Simulation summary

Calculations on the gas-phase reaction GeMe2F2 → GeMe2F + F with PBE0-D3(BJ) yield a Ge-F distance to the leaving ligand in the reactant of 1.733 Å, a total Wiberg-Mayer bond order to the leaving ligand of 0.66, a relaxed force constant of the bond that breaks of 424 N/m, a Bader charge on the leaving ligand in the reactant of -0.74 e and an electronic dissociation energy to unrelaxed fragments of 558 kJ/mol.